Simulation summary

Formula	System	Method	Remark	Defect level (0/-1) above EV of 4H-SiC [eV]
boron in place of carbon close to where SiO2 meets the polar surfaces of the 4H polytype of SiC	6.4 Å into the 4H-SiC from interface 1, the Si face, (0001), of 4H-SiC against SiO2	DFT-r2SCAN	one site in one model; the same calculation in HSE06 missed its lab check	0.39